Al3YN4 (100) (space group C2/m, No. 12), 19.8 Å thin film
functional: SCAN
electron affinity: 2.35 eV

cubic indium phosphide (110) (space group F-43m, No. 216), 10.4 Å thin film
functional: DFT (PBEsol)
VBM depth below vacuum: 5.19 eV
experimental value: ionisation energy = 5.69 eV ((110) face, photothreshold)

TiMg2GeO6 (space group R3, No. 146), neutral Ti-on-Mg antisite (site 1 of 2), 40 atoms/cell
functional: DFT (PBEsol)
calculated largest spacing between adjacent energy levels near the Fermi level: 3.034 eV
calculated energy gap between occupied and unoccupied states: 0.000 eV

AlRhTh (10-10) (space group P-62m, No. 189), 18.4 Å thin film
functional: DFT (r2SCAN)
density of states within about 0.2 eV of the Fermi energy: 0.641 states/eV per atom